First-principles data

We ran r2SCAN on the (001) surface of Hf5Re3Hg3 in I4mm (slab: large) and found that its r²SCAN ΔE$_{ads}$(H) is 0.14 eV.